- InRh2Zr2 in P4/mbm, neutral Rh-on-In antisite defect (RhIn), calculated in a cell of 30 atoms: DFT (PBEsol) density of electronic states g(E) within roughly 0.4 eV on either side of the Fermi level 0.676 states/eV per atom
- Al4La2Si3Sn in Amm2: PET-OMat-S (machine-learned potential) (remark: doubtful: it relaxed to a cell whose proportions differ from the given one's by over 8%) shear modulus (VRH average) 17.58 GPa, isotropic Young's modulus in the Voigt–Reuss–Hill (VRH) scheme 48.56 GPa, highest zone-center phonon frequency of the computed cell 334.8 cm^-1, excess enthalpy over a mechanical mixture of I4/mmm LaAl2Si2 and I4/mmm LaAl2Sn2 24.46 meV atom⁻¹, isotropic Poisson ratio (VRH) 0.382, polycrystalline longitudinal sound velocity 4.443 km/s
- Pt5Ni in P-62m, (10-10) surface, 12.2 Å film: r2SCAN meta-GGA (remark: doubtful) surface energy σ 2.0 J/m^2
- Cd2CsP2Rb in P-3m1, neutral Cs-on-Rb antisite defect (CsRb), 24-atom cell, chemical potentials of the pure elements: HSE06 hybrid DFT (remark: doubtful: it includes the strain energy of another functional's geometry) ΔE_f 0.1 eV
- L12 Ni3Fe in Pm-3m: r2SCAN meta-GGA magnetic moment 1.3 Bohr magnetons per atom; vs measured: saturation moment per atom = 1.2 μB (Cu3Au type, 0 K, ordered state)
- TlSe-type InKS2: r2SCAN+SOC formation energy from the elements -1.2 eV/atom
- As5Ga4In in I-4m2, (100) surface plane, 8.1 Å slab: DFT (PBEsol) ionisation energy 4.9 eV
- Te4TiZr in P2/m, neutral Zr-on-Ti antisite defect (ZrTi), calculated in a cell of 24 atoms: PBEsol+DMFT maximum dynamically screened moment of a d shell in the paramagnetic state 0.117 μB, largest instantaneous d-shell magnetic moment 1.543 μB
- Y3BiC6N12 in R3: MACE-MPA-0 (machine-learned potential) aggregate shear-wave velocity V_S 2.658 km/s, θ_D from elastic constants 349.9 K
- Fe3Ni2Pt4 in C2/m, (100) surface plane, 7.8 Å slab: HSE06 hybrid DFT (remark: doubtful: it includes the strain energy of another functional's geometry) surface energy σ 1.9 J/m^2
- RuV7 in I4/mmm: PET-OMat-S (machine-learned potential) formation energy from the elements -0.2 eV/atom
- Pd5Se4 in P21/c, (001) surface plane, 10.8 Å slab: HSE06 hybrid DFT density of electronic states g(E) within roughly 0.2 eV on either side of the Fermi level 0.284 states/eV per atom
- PtTaTe5 in Cmcm, neutral H at an interstitial site (H_{i}), calculated in a cell of 42 atoms: r2SCAN+D3(BJ) maximum change in position of a host atom 0.099 Å
- IrPtGe2 in P21/m, neutral Ge vacancy (6-fold site), 32-atom cell: DFT (PBEsol) density of electronic states g(E) within roughly 0.4 eV on either side of the Fermi level 0.346 states/eV per atom
- O4SrW in C2/c, Fe on the W site (FeW), substitution level 1/4: r2SCAN+rVV10 net spin magnetic moment per cell 2 μB, largest single-site spin moment (m_max) 1.356 μB
- K2MgGeS4 in I-42m: DFT (PBEsol) shear modulus (VRH average) 16.15 GPa, isotropic Young's modulus in the Voigt–Reuss–Hill (VRH) scheme 40.85 GPa, elastic stiffness c11 52.86 GPa, elastic stiffness c12 12.35 GPa, elastic stiffness c13 10.79 GPa
- AlGaO2Sr6 in Fm-3m: BLYP density of electronic states g(E) within roughly 0.4 eV on either side of the Fermi level 0.712 states/eV per atom, shear modulus (VRH average) 18.52 GPa, isotropic Young's modulus in the Voigt–Reuss–Hill (VRH) scheme 47.59 GPa, isotropic Poisson ratio (VRH) 0.285, polycrystalline longitudinal sound velocity 4.035 km/s, aggregate shear-wave velocity V_S 2.212 km/s
- GeSiTi2V2 in P4mm, W on the vanadium site (W_{V}), substitution level 1/8: HSE12s density of electronic states g(E) within roughly 0.4 eV on either side of the Fermi level 0.415 states/eV per atom
- Br2I2Pt in Cmmm, Se on the I site (SeI), substitution level 1/10: r2SCAN+D3(BJ)-ATM net spin magnetic moment per cell 1 μB, largest single-site spin moment (m_max) 0.561 μB
- Co4MnNi4 in I4/mmm: HSE12 density of electronic states g(E) within roughly 0.2 eV on either side of the Fermi level 0.171 states/eV per atom, DOS spin polarization near E_F 10.11 %, largest single-site spin moment (m_max) 3.878 μB
- Cs2Se4TlV in I-42m: HSE06 hybrid DFT atomic volume 37 Å3/atom
- Mg6ZnIn2 in P-62m, Cu substituting for Mg (12-fold site), 1 in 18: DFT (PBEsol) density of electronic states g(E) within roughly 0.4 eV on either side of the Fermi level 0.392 states/eV per atom
- AgCNO in R-3, Co on the Ag site (CoAg), 8.33% Co substitution: vdW-DF2 net spin magnetic moment per cell 2 μB, largest single-site spin moment (m_max) 1.875 μB
- BaSrMgPd in R3m, neutral Pd-on-Sr antisite, 28-atom cell, from the pure elements: r2SCAN meta-GGA ΔE_f 0.6 eV